Computed values

amorphous indium gallium oxide with an atomic In:Ga ratio of 1:2, O atom (bonded to 3 In and 1 Ga; 2.64 Å from the defect) at an O vacancy holding one H (charge -1; as H on metal; the missing O was bonded to 1 In and 2 Ga; nearest metals Ga at 1.5 Å, In at 1.6 Å, Ga at 2.3 Å, Ga at 3.3 Å and In at 3.4 Å); DFT-r2SCAN (remark: not checked against measurements; a learned potential made the glass; metals trap two of the electrons, and in HSE06 such forms are almost never as stable as charge +1; without the cell's charged background, about 0.2 eV higher per unit of positive charge; with the core hole its sign may differ); initial-state oxygen 1s core-electron binding energy minus its mean value in the film without defects: -0.16 eV; initial-state chemical shift of the O 1s XPS binding energy from the same atom's defect-free value: -0.01 eV
non-crystalline In–Ga–Zn oxide with [In]:[Ga]:[Zn] = 2:3:1, O atom (bonded to 2 In and 1 Ga; 2.78 Å from the defect) at an O vacancy holding two H (charge +2; as one H on metal and a hydroxyl; the missing O was bonded to 1 In, 2 Ga and 1 Zn; nearest metals Ga at 1.8 Å, Ga at 2.3 Å, In at 2.4 Å, Zn at 2.8 Å and Ga at 3.4 Å); DFT-r2SCAN (remark: not checked against measurements; a learned potential made the glass; without the cell's charged background, about 0.2 eV higher per unit of positive charge; with the core hole its sign may differ); initial-state oxygen 1s core-electron binding energy minus its mean value in the film without defects: -0.24 eV; initial-state chemical shift of the O 1s XPS binding energy from the same atom's defect-free value: 0.22 eV
amorphous gallium zinc oxide with an atomic Ga:Zn ratio of 1:2, O atom (bonded to 4 Zn; 3.38 Å from the defect) at interstitial H (charge -1; as H on metal; nearest metals Zn at 1.6 Å, Zn at 1.7 Å, Zn at 2.3 Å, Zn at 2.5 Å and Ga at 2.9 Å); DFT-r2SCAN (remark: not checked against measurements; a learned potential made the glass; usually not the lowest form at this charge; without the cell's charged background, about 0.2 eV higher per unit of positive charge; with the core hole its sign may differ); initial-state oxygen 1s core-electron binding energy minus its mean value in the film without defects: -0.19 eV; initial-state chemical shift of the O 1s XPS binding energy from the same atom's defect-free value: 0.02 eV
non-crystalline In–Ga–Zn oxide with [In]:[Ga]:[Zn] = 1:4:1, O atom (of a hydroxyl; neighbours Ga at 1.93 Å (which has 5 O), In at 2.30 Å (6 O); H at 0.967 Å; 0.97 Å from the defect) at interstitial H (charge +1; as a hydroxyl; nearest metals Ga at 2.4 Å, In at 2.8 Å, Ga at 2.8 Å, Ga at 3.0 Å and In at 3.1 Å); DFT-r2SCAN (remark: not checked against measurements; a learned potential made the glass; without the cell's charged background, about 0.2 eV higher per unit of positive charge; with the core hole its sign may differ); initial-state oxygen 1s core-electron binding energy minus its mean value in the film without defects: 0.69 eV; initial-state chemical shift of the O 1s XPS binding energy from the same atom's defect-free value: 1.22 eV
non-crystalline In–Ga–Zn oxide with [In]:[Ga]:[Zn] = 4:2:3, O atom (bonded to 2 In and 2 Zn; 2.64 Å from the defect) at an O vacancy (charge +2; the missing O was bonded to 2 In, 1 Ga and 1 Zn; nearest metals In at 2.1 Å, Zn at 2.3 Å, Ga at 2.5 Å, In at 2.7 Å and In at 3.4 Å); DFT-r2SCAN (remark: not checked against measurements; a learned potential made the glass; without the cell's charged background, about 0.2 eV higher per unit of positive charge; with the core hole its sign may differ); initial-state oxygen 1s core-electron binding energy minus its mean value in the film without defects: 0.53 eV; initial-state chemical shift of the O 1s XPS binding energy from the same atom's defect-free value: 0.51 eV
amorphous indium zinc oxide with an atomic In:Zn ratio of 1:2, O atom (bonded to 1 In and 2 Zn; to 2 In and 2 Zn without the defect; 2.23 Å from the defect) at an O vacancy (charge 0; the missing O was bonded to 2 In and 2 Zn; nearest metals Zn at 2.1 Å, Zn at 2.2 Å, In at 2.3 Å, In at 2.6 Å and Zn at 3.3 Å); DFT-r2SCAN (remark: not checked against measurements; a learned potential made the glass; with the core hole its sign may differ); initial-state oxygen 1s core-electron binding energy minus its mean value in the film without defects: -0.27 eV; initial-state chemical shift of the O 1s XPS binding energy from the same atom's defect-free value: -0.08 eV
amorphous In-Ga-Zn oxide (In:Ga:Zn = 5:1:6), O atom (bonded to 1 In and 3 Zn; 3.65 Å from the defect) at an O vacancy holding one H (charge +1; as H on metal; the missing O was bonded to 2 In and 1 Ga; nearest metals Ga at 1.8 Å, In at 2.5 Å, In at 2.5 Å, Zn at 3.2 Å and In at 3.6 Å); DFT-r2SCAN (remark: not checked against measurements; a learned potential made the glass; without the cell's charged background, about 0.2 eV higher per unit of positive charge; with the core hole its sign may differ); initial-state oxygen 1s core-electron binding energy minus its mean value in the film without defects: 0.34 eV; initial-state chemical shift of the O 1s XPS binding energy from the same atom's defect-free value: 0.04 eV
non-crystalline In–Ga–Zn oxide with [In]:[Ga]:[Zn] = 4:1:1, O atom (bonded to 3 In and 1 Zn; to 3 In without the defect; 2.82 Å from the defect) at interstitial H (charge -1; as H on metal; nearest metals Zn at 1.7 Å, In at 1.8 Å, Ga at 2.8 Å, In at 3.3 Å and In at 3.4 Å); DFT-r2SCAN (remark: not checked against measurements; a learned potential made the glass; usually not the lowest form at this charge; without the cell's charged background, about 0.2 eV higher per unit of positive charge; with the core hole its sign may differ); initial-state oxygen 1s core-electron binding energy minus its mean value in the film without defects: -0.61 eV; initial-state chemical shift of the O 1s XPS binding energy from the same atom's defect-free value: -0.11 eV
non-crystalline In–Ga–Zn oxide with [In]:[Ga]:[Zn] = 2:1:1, O atom (bonded to 1 In and 2 Ga; 2.86 Å from the defect) at an O vacancy holding one H (charge +1; as H on metal; the missing O was bonded to 3 In and 1 Zn; nearest metals In at 2.0 Å, Zn at 2.0 Å, In at 2.3 Å, In at 2.4 Å and Ga at 3.2 Å); DFT-r2SCAN (remark: not checked against measurements; a learned potential made the glass; without the cell's charged background, about 0.2 eV higher per unit of positive charge; with the core hole its sign may differ); initial-state oxygen 1s core-electron binding energy minus its mean value in the film without defects: 0.24 eV; initial-state chemical shift of the O 1s XPS binding energy from the same atom's defect-free value: 0.06 eV
In₂O₃ in the amorphous state, O atom (bonded to 4 In; 3.32 Å from the defect) at an O vacancy holding one H (charge +1; as H on metal; the missing O was bonded to 4 In; nearest metals In at 2.2 Å, In at 2.3 Å, In at 2.3 Å, In at 2.6 Å and In at 3.9 Å); DFT-r2SCAN (remark: not checked against measurements; a learned potential made the glass; without the cell's charged background, about 0.2 eV higher per unit of positive charge; with the core hole its sign may differ); initial-state oxygen 1s core-electron binding energy minus its mean value in the film without defects: 0.45 eV; initial-state chemical shift of the O 1s XPS binding energy from the same atom's defect-free value: 0.20 eV
amorphous indium zinc oxide with an atomic In:Zn ratio of 5:1, O atom (bonded to 3 In; 2.92 Å from the defect) at an O vacancy (charge +2; the missing O was bonded to 2 In and 2 Zn; nearest metals Zn at 2.3 Å, In at 2.4 Å, In at 2.4 Å, Zn at 2.7 Å and In at 3.8 Å); DFT-r2SCAN (remark: not checked against measurements; a learned potential made the glass; without the cell's charged background, about 0.2 eV higher per unit of positive charge; with the core hole its sign may differ); initial-state oxygen 1s core-electron binding energy minus its mean value in the film without defects: -0.15 eV; initial-state chemical shift of the O 1s XPS binding energy from the same atom's defect-free value: 0.34 eV
InGaZnO₄ (amorphous, quench rate = 3 K/ps), O atom (neighbours Ga at 1.80 Å (which has 4 O), Zn at 1.96 Å (4 O), Zn at 1.99 Å (5 O); 3.98 Å from the defect) at an O vacancy holding one H (charge -1; as H on metal; the missing O was bonded to 2 In and 2 Zn; nearest metals In at 1.7 Å, Zn at 1.9 Å, In at 2.1 Å, Zn at 2.4 Å and Ga at 3.4 Å); DFT-r2SCAN (remark: not checked against measurements; a learned potential made the glass; it may ionize in a larger cell; metals trap two of the electrons, and in HSE06 such forms are almost never as stable as charge +1; without the cell's charged background, about 0.2 eV higher per unit of positive charge; with the core hole its sign may differ); initial-state oxygen 1s core-electron binding energy minus its mean value in the film without defects: -0.78 eV; initial-state chemical shift of the O 1s XPS binding energy from the same atom's defect-free value: -0.94 eV
non-crystalline In–Ga–Zn oxide with [In]:[Ga]:[Zn] = 2:1:3, O atom (bonded to 1 In and 2 Ga; 3.34 Å from the defect) at an O vacancy holding one H (charge -1; as H on metal; the missing O was bonded to 3 In; nearest metals In at 2.1 Å, In at 2.6 Å, In at 2.6 Å, Ga at 2.6 Å and Ga at 3.1 Å); DFT-r2SCAN (remark: not checked against measurements; a learned potential made the glass; the structure isn't a minimum in HSE06; it may ionize in a larger cell; metals trap two of the electrons, and in HSE06 such forms are almost never as stable as charge +1; without the cell's charged background, about 0.2 eV higher per unit of positive charge; with the core hole its sign may differ); initial-state oxygen 1s core-electron binding energy minus its mean value in the film without defects: -0.17 eV; initial-state chemical shift of the O 1s XPS binding energy from the same atom's defect-free value: -0.06 eV
amorphous indium gallium oxide with an atomic In:Ga ratio of 1:1, O atom (bonded to 3 Ga; 2.92 Å from the defect) at an O vacancy holding one H (charge -1; as H on metal; the missing O was bonded to 1 In and 2 Ga; nearest metals Ga at 1.7 Å, In at 2.0 Å, Ga at 3.0 Å, Ga at 3.5 Å and Ga at 3.5 Å); DFT-r2SCAN (remark: not checked against measurements; a learned potential made the glass; it may ionize in a larger cell; metals trap two of the electrons, and in HSE06 such forms are almost never as stable as charge +1; includes a lasting rearrangement of the glass; without the cell's charged background, about 0.2 eV higher per unit of positive charge; with the core hole its sign may differ); initial-state oxygen 1s core-electron binding energy minus its mean value in the film without defects: 0.33 eV; initial-state chemical shift of the O 1s XPS binding energy from the same atom's defect-free value: 0.32 eV
amorphous Ga-Zn oxide (Ga:Zn = 2:1), O atom (bonded to 2 Ga and 1 Zn; 2.79 Å from the defect) at interstitial H (charge -1; as a hydroxyl; nearest metals Ga at 2.5 Å, Ga at 2.5 Å, Ga at 2.6 Å, Ga at 3.0 Å and Ga at 3.1 Å); DFT-r2SCAN (remark: not checked against measurements; a learned potential made the glass; metals trap two of the electrons; includes a lasting rearrangement of the glass; without the cell's charged background, about 0.2 eV higher per unit of positive charge; with the core hole its sign may differ); initial-state oxygen 1s core-electron binding energy minus its mean value in the film without defects: -0.32 eV; initial-state chemical shift of the O 1s XPS binding energy from the same atom's defect-free value: -0.36 eV
non-crystalline In–Ga–Zn oxide with [In]:[Ga]:[Zn] = 1:3:2, O atom (bonded to 2 In and 1 Ga; 3.89 Å from the defect) at interstitial H (charge +1; as a hydroxyl; nearest metals Zn at 2.3 Å, In at 2.6 Å, Ga at 2.8 Å, Zn at 2.9 Å and Ga at 2.9 Å); DFT-r2SCAN (remark: not checked against measurements; a learned potential made the glass; includes a lasting rearrangement of the glass; without the cell's charged background, about 0.2 eV higher per unit of positive charge; with the core hole its sign may differ); initial-state oxygen 1s core-electron binding energy minus its mean value in the film without defects: 0.20 eV; initial-state chemical shift of the O 1s XPS binding energy from the same atom's defect-free value: 0.01 eV